First-principles data

| compound | space group | theory | mass density [g/cm3] | decomposition energy (negative if stable) [meV atom⁻¹] |
|---|---|---|---|---|
| Bi$_{16}$Mg$_7$InO$_{48}$ | #69 | r²SCANh | 7.98 | 22 |